Calculated properties

SnGeTe3 (P-31m), neutral Sn vacancy by r2SCAN → M_tot(with vacancy) − M_tot(pristine) 0.00 Bohr magnetons
cristobalite-type BAsO4 (I-4), neutral O vacancy by r2SCAN → M_tot(with vacancy) − M_tot(pristine) 0.00 Bohr magnetons
Y4AgS2 (R-3m), neutral Y vacancy by r2SCAN → M_tot(with vacancy) − M_tot(pristine) 1.06 Bohr magnetons
BaLaMgRuO6 (R3), neutral O vacancy by r2SCAN → M_tot(with vacancy) − M_tot(pristine) 1.65 Bohr magnetons
Sr2BiFeS5 (Pnma), neutral Bi vacancy by r²SCAN+rVV10 → M_tot(with vacancy) − M_tot(pristine) 1 Bohr magnetons
Sc2Mg2Pd (I4/mmm), neutral Sc vacancy by r2SCAN → M_tot(with vacancy) − M_tot(pristine) 0.00 Bohr magnetons
Sc3AgN (Pm-3m), neutral N vacancy by r2SCAN → M_tot(with vacancy) − M_tot(pristine) -7.09 Bohr magnetons
Zr3GeN2 (P63/mmc), neutral N vacancy by r2SCAN → M_tot(with vacancy) − M_tot(pristine) 0.00 Bohr magnetons
Mg2SnSe4 (I-4), neutral Se vacancy by r²SCAN+rVV10 → M_tot(with vacancy) − M_tot(pristine) 0.00 Bohr magnetons
SrZn2N2 (P-3m1), neutral N vacancy by r2SCAN (remark: unsure) → M_tot(with vacancy) − M_tot(pristine) 0.00 Bohr magnetons
Zr4MnCu (P4/mcc), neutral Zr vacancy by r2SCAN → M_tot(with vacancy) − M_tot(pristine) 0.00 Bohr magnetons
La2SiO5 (P21/c), neutral O vacancy by r2SCAN → M_tot(with vacancy) − M_tot(pristine) 0.00 Bohr magnetons
VReO4 (C2/m), neutral O vacancy by r2SCAN → M_tot(with vacancy) − M_tot(pristine) 0.35 Bohr magnetons
CdZn3Te4 (P-43m), neutral Te vacancy by r²SCAN+rVV10 → M_tot(with vacancy) − M_tot(pristine) 0.00 Bohr magnetons
IrAsSe (P213), neutral Se vacancy by r²SCAN+rVV10 → M_tot(with vacancy) − M_tot(pristine) 0.00 Bohr magnetons
Zr6Si2O15 (Cm), neutral O vacancy by r2SCAN → M_tot(with vacancy) − M_tot(pristine) 0.00 Bohr magnetons
Hf4CoN2 (Cmcm), neutral N vacancy by r2SCAN → M_tot(with vacancy) − M_tot(pristine) 0.29 Bohr magnetons
calcite-type aluminum orthoborate, neutral B vacancy by r2SCAN → M_tot(with vacancy) − M_tot(pristine) 3 Bohr magnetons
CuGaTeSe (Cc), neutral Cu vacancy by r2SCAN → M_tot(with vacancy) − M_tot(pristine) 0.00 Bohr magnetons
LaTaON2 (lanthanum tantalum oxynitride) (P1), neutral N vacancy by r2SCAN → M_tot(with vacancy) − M_tot(pristine) 0.00 Bohr magnetons
Cu2CdGeTe3S (Cm), neutral Cu vacancy by r²SCAN+rVV10 → M_tot(with vacancy) − M_tot(pristine) 0.00 Bohr magnetons
Zr3Te2S4 (P3m1), neutral Zr vacancy by r2SCAN → M_tot(with vacancy) − M_tot(pristine) 0.00 Bohr magnetons
MgTi4N5 (Immm), neutral N vacancy by r2SCAN → M_tot(with vacancy) − M_tot(pristine) 0.00 Bohr magnetons
Sc2SbS (Pnma), neutral S vacancy by r2SCAN → M_tot(with vacancy) − M_tot(pristine) 0.00 Bohr magnetons